Crystal  Space group  Case  Functional  Result
2H-MoTe2  P63/mmc  Zr on Mo's site  HSE06  minimum Zr–Te interatomic distance in charge state 0 2.81 Å; displacement of Zr from the lattice site in charge state 0 0.04 Å; minimum Zr–Te interatomic distance in charge state -1 2.81 Å; displacement of Zr from the lattice site in charge state -1 0.05 Å
monoclinic BiSbTe3  P2/m  Zr_Bi center, chemically ordered alloy  HSE06  minimum Zr–Te interatomic distance in charge state +1 2.92 Å; displacement of Zr from the lattice site in charge state +1 0.22 Å